compound; space group; theory; Bader partial charge averaged over Ni sites [e]; Bader partial charge averaged over Rh sites [e]; Bader partial charge averaged over Zn sites [e]
Zn4RhNi3; Pmmm; r2SCAN meta-GGA; -0.20; -0.60; 0.30